Simulation summary

Calculations on tellurium-doped AlSb (F-43m) with a dopant concentration of 5.4×10²⁰ atoms/cm³ (3.12% of the antimony replaced) (ordered neutral dopants, r2SCAN+rVV10 lattice parameters of the pristine host, spin-orbit coupling neglected) with TASK on r2SCAN geometries (remark: not checked against measurements; the sampled k-points may miss some valleys) yield an ε_F − ε_c of 0.195 eV.